Calculated properties

crystal; symmetry; case; functional; cell volume per atom [Å³ per atom]
CrPd3; I4/mmm; at 2.5 GPa; r2SCAN; 15
Ba₂TlNbO₆; I4/m; -; PBEsol; 15